{"compound": "Ni substituting for one N atom 4.8 Å below the N-terminated (10-11) surface of TaN in the ε phase", "method": "rev-vdW-DF2", "height of Ni relative to the top atomic plane of the clean surface [angstrom]": -4.67, "Ni off-centering distance [angstrom]": 0.33, "r(Ni–nearest Ta) [angstrom]": 2.18, "Bader charge on Ni [e]": -0.95, "maximum displacement of the host atoms [angstrom]": 0.34}
{"compound": "aqueous oxidation of the Si-Si bond of Si(OH)3-SiH2PH2 (a cluster model of phosphorus-doped silicon) by peracetic acid", "system": "3 further explicit waters, etchant at 1 mol/L, multistep oxidation", "method": "ωB97M-V/SMD//B3LYP-D4", "remark": "this method missed its lab check", "reactant-complex free energy at 25 °C, referenced to the free reactants [kJ/mol]": 15.6, "activation free energy ΔG‡ from the isolated reactants to TS1 at 25 °C (H transfer with formation of the Si-O bond) [kJ/mol]": 75.4, "Gibbs free energy of the first intermediate (adduct) relative to the separated reactants at 25 °C [kJ/mol]": 62.6, "Gibbs free energy of the second intermediate (adduct) relative to the separated reactants at 25 °C [kJ/mol]": 45.8, "ΔG of TS3 relative to separated reactants (Si–O formation, Si–Si and O–O scission, H transfer, 25 °C) [kJ/mol]": 72.7, "G(product complex) − G(separated reactants) at 25 °C [kJ/mol]": -537.8}
{"compound": "bare Ta(110) substrate", "system": "ordered monolayer of the phosphonic acid C2H7O3P (R-PO(OH)2 → RPO3H* + ½ H2, R = ethyl), 5.21 molecules per nm², 2 per cell", "method": "optB88-vdW on rev-vdW-DF2 geometries", "remark": "this kind of calculation missed its lab check; such changes were mostly too negative; noisy by about 0.05 eV", "work function difference (coated minus uncoated) [eV]": -2.80}
{"compound": "the reaction RuH2(PF3)4* + H* → RuH(PF3)4* + H2* on Al-terminated RuAl(100) precovered with 13.6 H per nm²", "system": "1.61 nm² cell", "method": "rev-vdW-DF2", "length of the breaking Ru-H bond in the transition state [angstrom]": 1.86, "hydrogen–hydrogen distance in the transition state (bond being made) [angstrom]": 1.13, "ν‡ (magnitude of the imaginary frequency, fixed slab) [cm⁻¹]": 593, "Q_ads^TS (Bader, net) [e]": -1.01, "zero-point energy correction to the forward activation energy [eV]": -0.11}